Computed values

When the aqueous cleavage of the Si-Si bond of Si(SiH3)F2-SiH3 (a cluster model of silicon) by water (1 further explicit water, in pure water, direct path with no adduct) is calculated with DLPNO-CCSD(T)/CBS//B3LYP-D4 plus ωB97M-V/SMD solvation (remark: this method missed its lab check), the Gibbs free energy barrier at 25 °C (largest rise from the reactants or any preceding minimum) is 121.4 kJ/mol and the log10(k_Eyring/s⁻¹) per bond at 25 °C in pure water is -8.5.

We ran DD-r2SCAN + one-dimensional multiphonon theory with HSE06 coupling on Ag substituting for Hf (Ag(Hf)) in ordered Hf0.5Zr0.5O2 in Pc, no. 7 (net spin 1 μB at charge -2 and 0 μB at charge -3) (remark: the host also self-traps holes; from an extrapolated curve; other routes probably dominate; depends on where the coupling is taken; such values missed their lab check badly, and real capture can be far faster) and found that its hole capture cross-section σp at 300 K via direct multiphonon emission, defect charge q = -3 before capture is 7e-24 cm².

When a Si dangling bond (backed by two Si and one Ge, a centre of the Pb family) near the interface of SiO2 on Si0.5Ge0.5(001) with the in-plane lattice parameter of the Si0.5Ge0.5 fixed to that of Si (0.9 Å into the Si0.5Ge0.5 from interface 1, total charge 0, reaction: Si-H → bare Si + H in a nearby bond) is calculated with HISS + transition-state theory with a kT/h prefactor (remark: one path at one site in one model; more than one step, with one saddle converged; the products have a lower arrangement; the same calculation in HSE06 missed its lab check), the zero-point-corrected log10 of the reverse reaction rate in s⁻¹ at 125 °C is 4.8 and the zero-point-corrected log10 of the reverse reaction rate in s⁻¹ at 400 °C is 8.4.

When the gas-phase reaction SiF4 + CH3SH → SiF3SCH3 + HF is calculated with transition-state theory with Eckart tunneling on ωB97M-V//ωB97X-D3(BJ) (remark: this method missed its lab check on rates), the log10 of the bimolecular rate constant in cm³/(molecule·s) at 100 °C (high-pressure limit) is -34.9, the log10 of the bimolecular rate constant in cm³/(molecule·s) at 200 °C (high-pressure limit) is -30.5, the log10 of the bimolecular rate constant in cm³/(molecule·s) at 300 °C (high-pressure limit) is -27.5 and the log10 of the bimolecular rate constant in cm³/(molecule·s) at 400 °C (high-pressure limit) is -25.4.

We ran hybrid DFT (HSE06) on the N-N pair (N(O)–N(O)) in cubic Y2O3 (charge +2, spin 1, about C2 symmetry, nucleus: N with 1 N at 1.27 Å and 3 Y at 2.36 to 2.58 Å, part of the defect and with the most spin, mean of 2 alike) and found that its atomic p spin population ρp (PAW sphere) is 0.522 electrons.

When In on Hf's site next to interstitial Cu in monoclinic HfO2 in P21/c (charge -1, spin 1/2, about C1 symmetry, nucleus: O with 1 Cu at 1.97 Å, 2 Hf at 2.07 to 2.12 Å and 1 In at 2.20 Å, 1.97 Å from the atom with the most spin) is calculated with r2SCAN on HSE06 geometries (remark: this charge is never the stable one), the electric quadrupole interaction constant eQV_zz/h of O-17 is -2.39 MHz and the Voronoi spin population of the atom is 0.080 electrons.

We ran ωB97X-D3(BJ) on the gas-phase ligand exchange HfF4 + BCl3 → HfClF3 + BCl2F and found that its first reactant's reacting Hf–F bond length is 1.90 Å, its Hf-F Mayer BO (reacting bond, reactant 1) is 0.98, its net charge on the Hf atom in reactant 1 by Hirshfeld partitioning is 1.07 e, its separation between the B and Cl atoms of the second reactant's reacting bond is 1.74 Å, its second-reactant Mayer bond order for the B–Cl bond that undergoes reaction is 1.33 and its boron partial charge in reactant 2 (Hirshfeld scheme) is 0.16 e.

When the Zn-Cd pair (Zn(Ga)–Cd(Ga)) in GaN (charge -1, spin 1/2, about C1 symmetry, nucleus: N with 3 Ga at 1.92 to 1.93 Å and 1 Zn at 2.02 Å, 3.07 Å from the atom with the most spin) is calculated with r2SCAN on HSE06 geometries (remark: the sign means little, as η is near 1), the ¹⁴N nuclear quadrupole coupling constant is -0.29 MHz.